DFT results

At the optB86b-vdW on r2SCAN geometries level, a gold dopant on a titanium site in orthorhombic titanium silicide (TiSi) [Pnma] (remark: not checked against measurements) shows a solution energy (against bulk Au and bulk Ti) of 3.23 eV.